Computed values

- Ti vacancy on Si-terminated C49 TiSi2(021), unreconstructed: r2SCAN + transition-state theory with r2SCAN vibrations (remark: this method missed its lab check on pure metals' adatoms; its lowest form is Si vacancy plus Ti vacancy plus Si adatom; a lower path may exist; another, rearranged cut of this plane is lower; this ideal face wouldn't be stable in equilibrium; an unusually large prefactor, for which the harmonic approximation is untested) lg D_defect (D in cm²/s, 300 °C, along [100]) -22.5, lg(δD) for surface mass transport parallel to [100], δD in cm³/s, T = 100 °C, stoichiometric crystal -51.1, lg(δD) for surface mass transport parallel to [100], δD in cm³/s, T = 300 °C, stoichiometric crystal -35.9, lg(δD) for surface mass transport parallel to [100], δD in cm³/s, T = 400 °C, stoichiometric crystal -31.7
- Al3Sc (Pm-3m), In on Sc's site: optB86b-vdW on r2SCAN geometries (remark: not checked against measurements) dissolution energy of In with elemental bulk In and Sc as reference states 3.53 eV
- an adlayer of CH3CH(CH2)CH3 on Al-terminated Al3Ti(110), 1.4 nm² cell: rev-vdW-DF2 Φ(θ = 0.7 nm⁻²) 4.29 eV, q_Bader per adsorbate (average, 0.7 nm⁻²) -0.71 e, Φ(θ = 2.9 nm⁻²) 4.42 eV, q_Bader per adsorbate (average, 2.9 nm⁻²) -0.70 e, Φ(θ = 3.6 nm⁻²) 4.36 eV, q_Bader per adsorbate (average, 3.6 nm⁻²) -0.69 e
- Si(100)-(2×1), with one H on each dimer atom, reaction Si-H* + GaMe3 → Si-GaMe2* + CH4 (ligand exchange on a hydrogen-ended surface), 1.18 nm² cell: transition-state theory on ωB97M-V//r2SCAN+rVV10 with a CCSD(T) cluster correction (remark: not checked against measurements) log10 of the surface reaction rate constant in s⁻¹, starting from the adsorbed state, at 300 °C 1.0, log10 of the surface reaction rate constant in s⁻¹, starting from the adsorbed state, at 400 °C 2.7
- underdense amorphous InGaZnO4 of density 4.75 g/cm³, O atom (bonded to 2 In and 1 Zn; 3.92 Å from the defect) at interstitial H (charge -1; as a hydroxyl; nearest metals Ga at 2.3 Å, In at 2.6 Å, Zn at 3.0 Å, Ga at 3.1 Å and In at 3.1 Å): LAK on r2SCAN geometries (remark: such values missed their lab check; a learned potential made the glass; metals trap two of the electrons, and in HSE06 such forms are almost never as stable as charge +1) C_Q(¹⁷O) 4.62 MHz
- the gas-phase dissociative electron attachment e⁻ + RuCl3(NH2) → RuCl2(NH2)⁻ + Cl: ωB97M-V//ωB97X-D3(BJ) (remark: not checked against measurements) thermochemical onset at 0 K -0.09 eV
- B-Ta2O5, Cr_i center, μi = μi(pure element) for every species: HSE (remark: a lower state may be missing; a hybrid suits this metal reservoir poorly; not checked against measurements) formation energy for EF in the middle of the band gap -3.91 eV, favored charge state for the Fermi level at the gap center 3 e, formation energy at the VBM for charge state +5 -12.85 eV, formation energy at the VBM for charge state +4 -12.23 eV, formation energy at the VBM for charge state +3 -11.05 eV, formation energy at the VBM for charge state +2 -6.82 eV
- Ru(0001), with a quarter layer of O in hcp hollows (2×2), Si atom (bonded to 3 Cl and Si, and to O and Ru of the surface) of intact adsorbed Si2Cl6, coverage 0.99 per nm²: RPBE ΔSCF on r2SCAN+rVV10 geometries (remark: not checked against measurements; at best metastable, as a reacted form is lower) Si 2p3/2 binding energy shift with respect to Si bound to 3 Cl and another Si in gaseous Si2Cl6 (adsorbate-free surface's work function added) -2.60 eV
- polar orthorhombic (Pca21) Hf0.5Zr0.5O2 with Ga on 12.5% of the cation sites and compensating vacancies on 3.12% of the O sites, (001) film at 0% biaxial strain, one quasi-random Hf14Zr14Ga4O62 cell: DFT-LDA (remark: not checked against measurements) a-axis length 5.192 angstrom, cell length b 4.975 angstrom, cell length c 5.013 angstrom
- gaseous InCl3(PMe3), name: trichloro(trimethylphosphine)indium: ωB97M-V//ωB97X-D3(BJ) (remark: not checked against measurements) IE_v 9.96 eV, adiabatic IP (cation fragments into a weakly bound complex) 8.86 eV, adiabatic EA 1.33 eV, VDE (anion) 2.71 eV
- wurtzite AlN (P63mc), interstitial Ni, neutral: r²SCAN nearest-neighbor Ni–N distance (3 N atoms) 1.94 angstrom, Ni–N stretching force constant for the 3 nearest N neighbors 9.1 eV/Å², nearest-neighbor Ni–Al distance (3 Al atoms) 2.17 angstrom, Ni–Al stretching force constant for the 3 nearest Al neighbors 8.7 eV/Å², Ni–Al distance (4th to 6th nearest Al atoms) 2.39 angstrom, bond-stretching force constant k between Ni and its 4th through 6th closest Al atoms 3.4 eV/Å²
- fluorinated β-Ga2O3(010), with 11.6 F per nm², ligand transfer F* + GaCl3 → Cl* + GaFCl2, which hands Cl to a top Ga atom (originally bonded to 3 F and 2 O), 1.37 nm² cell: rev-vdW-DF2//r2SCAN+rVV10 (remark: not checked against measurements; the surface is metastable, as it has a lower form) binding energy of the reactant on the surface before reaction (negative if bound) -1.57 eV, reaction energy from the separated reactants to the adsorbed products, before desorption -1.13 eV
- gadolinium-doped wurtzite Al0.83Sc0.17N (12.5% of cation sites), unstressed, disorder represented by a single Al34Sc8Gd6N48 quasirandom cell: r²SCAN κ⊥ (static, perpendicular to c, fixed strain) 9.81, εzz (static, z ∥ c) at constant strain 12.92
- a-In-Ga-Zn-O (In:Ga:Zn = 2:1:3) containing an H_i defect, site mean, EF set to the CBM, μ = ½E(H2): HSE (remark: a learned potential made the glass; not checked against measurements; some of its traps are shallow in r2SCAN, and may ionise in a larger cell) ΔEf (charge -1) 0.69 eV
- monoclinic HfO2 (#14), In_Hf–V_O center, O site with 3 Hf ligands, mean bond length 2.08 Å, net spin moment 1 μB when the charge is 0 and 0 μB when it is -1: HISS (remark: one charge is never the lowest (negative U)) total mass-weighted distortion ΔQ (0/-1) 6.98 amu^½ Å, peak atomic displacement for the 0/-1 charge-state pair 0.62 angstrom
- HF-induced Si–Si bond scission in the silicon model cluster SiHF2–SiH3 in the aqueous phase, with 3 extra explicit water molecules and 1 M etchant, via an associative route: PBE0-D3(BJ)/SMD//B3LYP-D4 (remark: this method missed its lab check; the change with temperature is unreliable) log10(k_Eyring/s⁻¹) per bond at 80 °C with 1 mol/L etchant 0.1